Calculated properties

cubic SrCl2(111) deposited on tetragonal SrAu2O4(110)
functional: r2SCAN+rVV10
work of separation W_sep: 1.09 J/m^2
shortest distance across the interface: 2.31 Å
interfacial dipole: 0.37 eV

Pnma GdGaO3(100) on Fm-3m Na2Te(110)
functional: r2SCAN+rVV10
work of separation W_sep: 1.14 J/m^2
shortest distance across the interface: 2.23 Å
interfacial dipole: 0.33 eV

Pnma SrZrO3(001) on Pbcn Rh2S3(001)
functional: r2SCAN+rVV10
work of separation W_sep: 1.57 J/m^2
shortest distance across the interface: 2.08 Å
interfacial dipole: -1.71 eV

Fm-3m MgSe(100) on Pm-3m Mg3NF3(100)
functional: r2SCAN+rVV10
work of separation W_sep: 0.47 J/m^2
shortest distance across the interface: 2.13 Å
interfacial dipole: 0.70 eV

hexagonal Zr(0001) deposited on tetragonal Ta3B2(110)
functional: r2SCAN+rVV10
work of separation W_sep: 5.08 J/m^2
shortest distance across the interface: 2.35 Å
contact potential difference Φ(Zr) − Φ(Ta3B2): -0.66 eV

tetragonal LaCuOSe(100) deposited on hexagonal BaAgP(11-20)
functional: r2SCAN+rVV10
work of separation W_sep: 0.93 J/m^2
shortest distance across the interface: 2.28 Å
interfacial dipole: -0.01 eV

C(111) (diamond structure)–Ir(111) interface
functional: r2SCAN+rVV10
remark: this method failed its lab check
work of separation W_sep: 2.47 J/m^2
Wad (capped at 2γ_metal): 2.47 J/m^2
Young contact angle θY: 99 deg

3C-Ag(100) deposited on cubic OsSi(100)
functional: r2SCAN+rVV10
remark: this method failed a lab check: work of separation
work of separation W_sep: 2.40 J/m^2

P63/mmc Cr2AlC(0001) on Pnma BiF3(100)
functional: r2SCAN+rVV10
remark: this method failed a lab check: work of separation
work of separation W_sep: 2.15 J/m^2

Sb(0001) on Ta2C(01−12) (anti-CdI2 structure)
functional: r2SCAN+rVV10
work of separation W_sep: 1.40 J/m^2
Young contact angle θY: 0 deg
interfacial distance: 2.35 Å

hexagonal YSi2(11-20) deposited on tetragonal Ga2Te5(100)
functional: r2SCAN+rVV10
remark: this method failed a lab check: work of separation
work of separation W_sep: 0.55 J/m^2

tetragonal SnO(001) deposited on cubic ScNiSb(100)
functional: r2SCAN+rVV10
work of separation W_sep: 0.95 J/m^2
shortest distance across the interface: 2.52 Å
interfacial dipole: 0.01 eV